Formula; Space group; Theory; Remark; Energy of mixing from GaAlO3 and GaScO3 in the Cm structure [meV/atom]
triclinic Ga2ScAlO6; P1; HSE06; doubtful: it includes the strain energy of another functional's geometry; 3.167